DFT results

UMoO5 (Pcca), calculated at 300 K
functional: r2SCAN+U
phononic part of the thermal conductivity: 7.1 W m-1 K-1
isotopically pure lattice thermal conductivity: 7.1 W m-1 K-1
lattice thermal conductivity including grain-boundary scattering (100 nm grains): 5.0 W m-1 K-1
lattice contribution to the thermal diffusivity: 3.0 mm²/s
isochoric heat capacity Cv: 2.33 MJ/(m³ K)
anharmonic linewidth/frequency (heat-capacity-weighted, %): 2.0